Calculated properties

| compound | symmetry | case | theory | remark | conduction-band effective mass [m0] | lab value |
|---|---|---|---|---|---|---|
| S2Se4Sn3 | - | sheet | r2SCAN meta-GGA | doubtful | 0.34 | - |
| monoclinic HfO2 | P2_1/c, no. 14 | - | r2SCAN meta-GGA | - | 1.37 | - |
| monoclinic S4SiSn2 | P2_1/c, no. 14 | - | r2SCAN meta-GGA | - | 0.77 | - |
| 3C-SiC | F-43m | +3% uniaxial strain along [110] | GLLB-SC | - | 0.31 | unstrained SiC (zincblende, F-43m): electron mass = 0.31 m_e |
| alpha-GaPO4 | P3121 | -1.2% biaxial strain in the (0001) plane | DFT-LDA | - | 0.54 | - |
| AuInCl4 | C2/m | at 2 GPa | LDA (VWN) | - | 0.35 | - |
| monoclinic Cd2Mg3S3Se3Zn | Cm, no. 8 | [010] axis strained uniaxially by +3% | GLLB-SC | - | 0.21 | - |
| Cs2PdBr3Cl | Amm2 | - | DFT-LDA | doubtful | 1.00 | - |
| monoclinic AlGa2InO6 | Cm, no. 8 | biaxially strained by -1% in the (010) plane | revPBE+D3(BJ) | - | 0.26 | - |
| rutile O2Ti | - | biaxially strained by +1.2% in the (110) plane | DFT (PBE) | doubtful | 0.91 | unstrained O2Ti (anatase, I41/amd): electron mass = 1 m_e (single crystal) |
| hexagonal Br3CaCs | P6_3/mmc, no. 194 | - | r2SCAN meta-GGA | - | 0.71 | - |
| AlGa3N4 | P3m1 | - | AM05 | - | 0.20 | - |